With mBEEF, we obtain for Ca2PtH4 in I4/mmm (remark: doubtful: the gap is so narrow that the bands may be inverted) a harmonic mean of the directional hole effective masses of 0.296 m_e.
Calculations on Ba2AlBiO6 in No. 225 with SCAN (remark: doubtful) yield a harmonic mean of the directional hole effective masses of 0.994 m_e.
Calculations on ordered HgS0.8Se0.2 in No. 82 with HLE17 (remark: doubtful: the gap is so narrow that the bands may be inverted) yield a harmonic mean of the directional hole effective masses of 0.089 m_e.
With r2SCAN, we obtain for Hf2CN4 in No. 164 a harmonic mean of the directional hole effective masses of 1.410 m_e.